Computed values

crystal & symmetry & functional & result \\
\hline
Sc3Co2Ru & P4/mmm & DFT (r2SCAN) & mean spins by Hirshfeld partitioning (Co) 1.06 μB \\
Hg3Pd2Mg3 & P-62m, No. 189 & DFT (r2SCAN) & principal EFG component V_zz at the Hg site 25.7 ×10²¹ V/m²; electric field gradient asymmetry η at the mercury nucleus 0.33; abs(C_Q) for Hg 240 MHz; highest Hg NQR frequency 122 MHz \\